First-principles data

clean W(110), surface W atom (bonded to 10 W, and to Cl of the adsorbate; level with the adsorbate-free surface's top heavy atom; one of 2 alike) beside reacted MoO2Cl2 (split into ClMoO2 (on W) and Cl (on W)), coverage = 0.88/nm2 by r2SCAN+rVV10 (remark: other products may be lower) => shortest W–W bond length 2.67 Å, upper end of the W–W bond-length range 3.18 Å, distance from surface W to the bonded Cl atom of the adsorbate 2.50 Å